Calculated properties

SiNBr [Pca2₁]
functional: DFT-r2SCAN
net spin moment: 0.0 μB/atom